First-principles data

Within DD-RSH-CAM, a Pd interstitial defect in orthorhombic tantalum(V) nitride (remark: a lower state may be missing; less sure for a partly filled d or f shell; a charge may not be stable; this method missed its lab check) is found to have an E(1+/2+) - E_VBM of 1.30 eV, an E_CBM - E(1+/2+) of 1.01 eV, an E(0/1+) - E_VBM of 1.47 eV and an E_CBM - E(0/1+) of 0.84 eV. Cl bound to the Si vacancy in Ni2Si (dinickel silicide) (Pnma) (chlorine absorbed from gaseous Cl2 at a site bordered by 9 Ni, counting the cost of creating the vacancy by moving one Si to its elemental phase) was studied in r2SCAN+rVV10 on rescaled r2SCAN geometries (remark: not checked against measurements), where its E_sol (no ZPE) equals 3.64 eV and its E_sol incl. r2SCAN ZPE equals 3.66 eV. Within ωB97M-V/SMD//B3LYP-D4, the third transition state in the aqueous cleavage of the Sn-O bond of Sn(OH)F2-OSn(OH)3 (a cluster model of SnO2) by HF2⁻ (3 further explicit waters, etchant at 1 mol/L, a path on which the metal first binds the new group; at this point: Sn-O forms and Sn-O breaks) is found to have a bond order (Wiberg) of the Sn–O linkage to the departing fragment of 0.18, a net atomic charge of the tin centre from intrinsic atomic orbitals of 2.07 e, an IAO partial charge of the leaving oxygen atom of -0.87 e and a Wiberg bond index of the forming Sn–O bond of 0.25. The band of the rock of NH2 bonded to two Ru (2 modes per cell) at the reacting site after the step N2H4 → NH2* + NH2* (N2H4 dissociates at its N-N bond) on Ru(0001) (clean) (in-plane cell area of 1.0 nm²) was studied in PBEsol (remark: such values missed their lab check in r2SCAN+rVV10; the product may have lower forms), where its intensity-weighted harmonic frequency ΣI_iω_i/ΣI_i equals 618 1/cm. Within r²SCAN, a Zn atom (bonded to 4 O; 3.87 Å from the defect) at an O vacancy (charge 0; the missing O was bonded to 2 Ga and 1 Zn; nearest metals Ga at 1.5 Å, Ga at 1.6 Å, Zn at 1.6 Å, Zn at 3.7 Å and Ga at 3.8 Å) in amorphous oxide of Ga and Zn in the atomic ratio 2:1 (remark: not checked against measurements; a learned potential made the glass; with the core hole its sign may differ) is found to have a Zn 1s XPS binding energy shift (initial-state approximation) referenced to the mean of all Zn sites in the defect-free film of 0.07 eV and an initial-state chemical shift of the Zn 1s XPS binding energy from the same atom's defect-free value of 0.04 eV. Within r²SCAN, a metal with a share of the trapped electrons at interstitial H (charge -1; with two electrons trapped on metals) in amorphous oxide of Ga and Zn in the atomic ratio 1:1 (remark: such values missed their lab check; a learned potential made the glass; some sites may ionize in a larger cell; most sites include a lasting rearrangement of the glass) is found to have an arithmetic mean of the unsigned ⁶⁷Zn quadrupole couplings C_Q (eQV_zz/h) at 27 such zinc sites of 27.0 MHz, a minimum magnitude of the ⁶⁷Zn quadrupolar coupling constant C_Q over 27 sites where that atom is Zn of 12.8 MHz, a ⁶⁷Zn NMR quadrupolar coupling magnitude abs(C_Q), highest of 27 Zn sites of 47.3 MHz, a 1σ width of the distribution of zinc-67 quadrupolar coupling (C_Q) magnitudes over 27 Zn sites of 10.4 MHz, a mean absolute value of C_Q(Zn-67) over the 5 sites bonded to 2 O of 43.2 MHz and a mean absolute value of C_Q(Zn-67) over the 22 sites bonded to 3 O of 23.4 MHz. Within r2SCAN on HSE06 geometries, a complex of C incorporated on the Si sublattice and Hf incorporated on the Si sublattice in α-quartz silicon dioxide (P3_221) (charge +1, spin 1/2, about C1 symmetry, nucleus: Si with 4 O at 1.59 to 1.68 Å, 1.68 Å from the atom with the most spin) (remark: the isotropic part lacks core polarization) is found to have an isotropic hyperfine interaction with the ²⁹Si nucleus of 39.5 MHz and a ²⁹Si anisotropic hyperfine parameter b (with A∥ = a + 2b) of -0.75 MHz. A C atom (bonded to 3 H and C; one of 9 alike) of intact adsorbed Ta(NtBu)(NEt2)3 on bare Si(100) in the p(2×2) buckled-dimer reconstruction (areal coverage of 0.42 per square nanometer) was studied in r2SCAN+rVV10 (remark: at best metastable, as a reacted form is lower), where its internuclear distance of the carbon-hydrogen bond equals 1.09 Å, its bond length d(C-C) equals 1.52 Å and its vertical offset Δz from the highest non-H atom of the pre-adsorption surface equals 4.1 Å. A complex of Sr incorporated on the La sublattice and Y incorporated on the La sublattice in A-lanthana (charge 0, spin 1/2, about C1 symmetry, nucleus: O with 1 Y at 2.42 Å, 1 O at 2.49 Å, 3 La at 2.66 to 2.93 Å and 1 Sr at 2.72 Å, with the most spin) was studied in r2SCAN on HSE06 geometries (remark: a lower, rearranged state exists), where its ¹⁷O quadrupole coupling constant equals -9.54 MHz and its net unpaired spin inside the atomic Voronoi polyhedron equals 0.548 electrons. A complex of B incorporated on the Al sublattice and Zr incorporated on the Al sublattice in wurtzite aluminum nitride (P6_3mc) (charge +1, atom: B with 4 N at 1.63 to 1.70 Å, part of the defect) was studied in PBEsol ΔSCF on r2SCAN geometries (remark: such values missed their lab check, which had only other elements), where its ΔEB(B 1s) relative to B_Al (q = 0) equals 0.46 eV. The etch step (*N)2(*NH)Si(NH2) + HF(g) → (*N)(*NH)SiF(NH2) + *NH (HF breaking the Si-N back bond (to *N), with a neighbouring group of the surface as the proton's relay) on amorphous Si3N4 with 4.3 NH2 and 4.3 NH per nm² (at the Si that starts bonded to N at 1.71, N at 1.71, N at 1.81 and N at 1.85 Å, whose 1.85 Å bond breaks, 1.16 nm² cell) was studied in r2SCAN+rVV10 (remark: one patch of a glass that a learned potential made; one site of one small amorphous model; the saddle covers only a later part of the step; the surface is metastable, as it has a lower form), where its zero-point correction to the activation barrier (from an intermediate) equals -0.14 eV and its ZPE correction to the transition-state energy relative to the separated reactants equals 0.14 eV. The reaction AsH3(g) → AsH2* + H* (dissociative adsorption; AsH2 goes to the In atom and H to the As atom) at a threefold atom at the trench's edge and the dimer atom that it bears (bare In and bare As) on clean InAs(001)-β2(2×4) (2.96 nm² cell) was studied in transition-state theory on r2SCAN+rVV10 (remark: this method missed its lab check on barriers), where its log rate (base 10, s⁻¹ per free site) with the gas at 1 Torr as the initial state, at 400 °C equals -0.9, its log rate (base 10, s⁻¹ per free site) with the gas at 1 Torr as the initial state, at 550 °C equals -0.2, its log rate (base 10, s⁻¹ per free site) with the gas at 1 Torr as the initial state, at 700 °C equals 0.3, its log₁₀ of the first-order rate constant for reaction from the adsorbed state, in s⁻¹, at 400 °C equals 5.1, its log₁₀ of the first-order rate constant for reaction from the adsorbed state, in s⁻¹, at 550 °C equals 6.4 and its log₁₀ of the first-order rate constant for reaction from the adsorbed state, in s⁻¹, at 700 °C equals 7.2. A Cl atom (in ClMoO2; bonded to Mo) of the adsorbed product of the step N-H* + MoO2Cl2 → N-MoO2Cl* + HCl on HfO2(001) (monoclinic, aminated, 3.8 bridging NH2 + 3.8 bridging OH per nm²) (areal coverage of 0.95 per square nanometer) was studied in PBEsol ΔSCF on r2SCAN+rVV10 geometries (remark: its lab check passed, but had no case like this; the surface is metastable, as it has a lower form; the product may have lower forms), where its Cl 2p3/2 core-level binding energy (CLBE, from the surface's pre-adsorption vacuum level, aligned to one measured peak) equals 203.19 eV. Within rev-vdW-DF2, incoming H atom adsorbed on Mo(321) with 1.8 C6H6 per nm² already on the surface (in-plane cell area 1.67 nm²) (remark: this method missed its lab check on clean surfaces; the clean surface's cell may differ in width) is found to have an adsorption energy difference from the bare surface (positive if weaker) of 0.03 eV. Within RPBE, a single B adatom on uncoated TaC(100) (remark: not checked against measurements) is found to have an Eb of the adatom relative to the free atom (negative = bound) of -4.512 eV. A Ga atom (bonded to 4 O; 3.68 Å from the defect) at an O vacancy (charge 0; the missing O was bonded to 1 In and 2 Ga; nearest metals Ga at 1.6 Å, In at 1.7 Å, Ga at 1.9 Å, Ga at 3.0 Å and Ga at 3.4 Å) in amorphous oxide of In and Ga in the atomic ratio 1:2 was studied in r²SCAN (remark: such values missed their lab check; a learned potential made the glass), where its NQCC C_Q for Ga-71 equals 21.0 MHz and its asymmetry ηQ of the quadrupole coupling tensor equals 0.64.